Cu at the Σ5 (210)/[001] symmetric tilt GB in body-centred cubic W, solute coverage of one atom per 0.90 nm²
functional: RPBE
remark: the same calculation in r2SCAN missed its lab check
energy change on moving the solute from a substitutional site in bulk W to the most stable segregation site: -1.46 eV

Re at the coincidence interface of W(001) with TiN(001), one solute atom per 0.80 nm², matched at 8:9 surface cells, rotated by 45°, TiN strained by -0.2% and -0.2%
functional: GGA-PBEsol
remark: not checked against measurements; an idealized interface, with no sites tried inside the TiN
energy change on moving the solute from a substitutional site in bulk W to the most stable segregation site: -0.44 eV